DFT results

r2SCAN on r2SCAN+rVV10 geometries predicts that the reaction Si-N + NH3 → Si-NH2 + H-N of one molecule with one Si-N bond in amorphous Si3N4 (at the bond with the lowest transition state found) (remark: barely checked against measurements; a learned potential made the glass; probably about 0.2 eV too low, to judge by coupled cluster on molecules; the attacked bond doesn't fully break) has a transition-state energy above the molecule's lowest state beside the bond of 1.32 eV. rev-vdW-DF2//r2SCAN+rVV10 gives the ligand transfer F* + Hhfac → hfac* + HF, which hands hfac to a top Y atom (originally bonded to 8 F) on YF3(010) (in-plane supercell area: 1.66 nm2) (remark: r2SCAN+rVV10 missed its lab check on barriers) an activation energy from the adsorbed state of 0.64 eV, a transition state energy with respect to the separated reactants of -0.26 eV and a reverse activation energy from the adsorbed products of 0.15 eV. HSE06-D3(BJ)//r2SCAN+rVV10 gives the reaction Mo(MeCp)(CO)2(NO) → Mo(MeCp)(CO)(NO)* + CO (Mo(MeCp)(CO)2(NO) = dicarbonyl(methylcyclopentadienyl)(nitrosyl)molybdenum) on hydroxylated m-ZrO2(-111) slab carrying 4.5 bridging OH per nm² (1.33 nm² periodic slab model) (remark: r2SCAN+rVV10 missed its lab check on barriers; a lower path may exist) an activation barrier from the adsorbed state of 1.00 eV and an ETS relative to the separated reactants of -0.22 eV. rev-vdW-DF2//r2SCAN+rVV10 gives the reaction SiH3Cl(g) → SiH3* + Cl* (dissociative adsorption) at the two atoms of one dimer (bare Si and bare Si) on otherwise Cl-covered Si(001)-2×1 (2.36 nm² cell) (remark: r2SCAN+rVV10 missed its lab check on barriers) an activation energy from the adsorbed state of 0.22 eV, a TS energy relative to isolated reactants of -0.49 eV and a reverse activation energy of 1.76 eV. rev-vdW-DF2//r2SCAN+rVV10 predicts that the reaction Co(C5H5)(CO)* → Co(C5H5)* + CO* (further dissociation; following CoCp(CO)2 → Co(C5H5)(CO)* + CO*; the grafted Co is bonded to three Ru of the surface) on clean Ru(0001) (1.01 nm² simulation cell) (remark: not checked against measurements; a structure isn't fully relaxed; its electronic state is in doubt) has an activation energy barrier (Ea) of 0.39 eV and a reverse activation energy of 0.17 eV. r2SCAN+rVV10 gives the etch step (*Si)GeCl3 → *SiCl + GeCl2(g) (GeCl2 leaving; once the site has reacted with 2 HCl) on Cl-covered Si0.5Ge0.5(100) surface (2×1, 1 Cl on each dimer atom) (Ge site with initial bond lengths Ge–Cl 2.15, 2.16, 2.16 Å and Ge–Si 2.45 Å, 2.16 and 2.45 Å bonds cleaved, 1.22 nm² cell) (remark: this method missed its lab check on barriers; includes the strain of a crowded layer; one random arrangement of the alloy) an activation energy barrier of 0.86 eV. rev-vdW-DF2//r2SCAN+rVV10 gives the reaction NH3(g) + H* → NH2* + H2(g) (exchange with a surface group; the two bonds swap partners) at a surface Si atom at a step's edge on H-covered 4H-SiC(000-1) surface with steps one bilayer high (2.62 nm² simulation cell) (remark: not checked against measurements) an activation energy from the adsorbed state of 2.50 eV, an ETS relative to separated reactants of 2.29 eV, a reverse activation energy from the adsorbed products of 2.69 eV and an overall kinetic barrier for reaction and desorption (largest cumulative climb between any state and a later one) of 2.50 eV. rev-vdW-DF2//r2SCAN+rVV10 predicts that the ligand transfer F* + Si(CH3)3(NMe2) → NMe2* + SiF(CH3)3, which hands NMe2 to a top Hf atom (originally bonded to 5 F and 1 O) on amorphous HfO2 with 6.7 F/nm² (in-plane supercell area: 1.19 nm2) (remark: r2SCAN+rVV10 missed its lab check on barriers; one patch of a glass that a learned potential made; the surface is metastable, as it has a lower form) has an activation energy from the adsorbed state of 1.23 eV, a transition state energy with respect to the separated reactants of 0.25 eV, a reverse activation energy from the adsorbed products of 0.54 eV and an overall barrier height with desorption, max(Ej − Ei) for state j after state i of 1.23 eV.